Calculated properties

Calculations on Na2ZnS2 (Ibam, orthorhombic) with r2SCAN shifted to the HSE06 gap yield a RI at 589 nm (along a) of 2.11, a refractive index nb at 589 nm of 2.06 and a refractive index along the c axis at 589 nm of 2.17.
With r2SCAN+U shifted to the HSE06 gap, we obtain for Fe3TeO8 (P2) a refractive index at 7° from [001] at a wavelength of 589 nm of 1.73, a refractive index nb at 589 nm of 2.21 and a 589 nm index of refraction with vibration direction approximately normal to (100) of 2.60.
Calculations on NpCl5 (I4/m, tetragonal) with r2SCAN+rVV10 shifted to the HSE06 gap yield an index of refraction at 589 nm for light polarized perpendicular to the c-axis of 2.12 and a refractive index along the c axis at 589 nm of 1.88.
With r2SCAN+rVV10 shifted to the HSE06 gap, we obtain for CH4N6 (P21/c) an index of refraction at 7° to the a-axis for a wavelength of 589 nm of 1.50, a refractive index nb at 589 nm of 1.82 and a refractive index approximately perpendicular to (001) at a wavelength of 589 nm of 1.84.
Calculations on AgZrF5 (Immm, orthorhombic) with r2SCAN shifted to the HSE06 gap yield a RI at 589 nm (along a) of 1.46, a refractive index nb at 589 nm of 1.53 and a refractive index along the c axis at 589 nm of 1.53.
With r2SCAN shifted to the HSE06 gap, we obtain for K2Pt(NO2)4Cl2 (P21/c, monoclinic) a refractive index nb at 589 nm of 1.86, a refractive index at 39° from [001] at a wavelength of 589 nm of 1.89 and an index of refraction at 12° to the a-axis for a wavelength of 589 nm of 2.06. Experimentally, K2Pt(NO2)4Cl2 (phase not stated) has a refractive index of 1.81 (single crystal, greatest principal value, isomer with Cl trans to NO2).
Calculations on CaNb2N4 (Cmcm, orthorhombic) with r2SCAN shifted to the HSE06 gap yield a RI at 589 nm (along a) of 4.71, a refractive index nb at 589 nm of 3.43 and a refractive index along the c axis at 589 nm of 3.76.
Calculations on Cu(CO)(HSO4) (P21/c, monoclinic) with r2SCAN+rVV10 shifted to the HSE06 gap yield a refractive index at 30° from [001] at a wavelength of 589 nm of 1.55, a refractive index nb at 589 nm of 1.65 and an index of refraction at 37° to the a-axis for a wavelength of 589 nm of 1.79.
Calculations on Rb3W2Cl9 (P63/mmc, hexagonal) with r2SCAN+U+rVV10 shifted to the HSE06 gap yield an index of refraction at 589 nm for light polarized perpendicular to the c-axis of 1.95 and a refractive index along the c axis at 589 nm of 2.06.
Calculations on KAc2US6 (R3, rhombohedral) with r2SCAN+rVV10 shifted to the HSE06 gap yield an index of refraction at 589 nm for light polarized perpendicular to the c-axis of 2.31 and a refractive index along the c axis at 589 nm of 2.29.
Calculations on RbTlCu2Br4 (I222, orthorhombic) with r2SCAN shifted to the HSE06 gap with spin–orbit coupling yield a RI at 589 nm (along a) of 2.06, a refractive index nb at 589 nm of 2.03 and a refractive index along the c axis at 589 nm of 2.05.
Calculations on Rb2NaUF8 (I-4m2) with r2SCAN+U shifted to the HSE06 gap yield an index of refraction at 589 nm for light polarized perpendicular to the c-axis of 1.51 and a refractive index along the c axis at 589 nm of 1.52.